First-principles data

revTPSS gives PdSeTe (Pca21) a V/N of 21.6 Å³ per atom. LDA gives CuCs<sub>3</sub>O (P6<sub>3</sub>/mmc) a V/N of 34.5 Å³ per atom.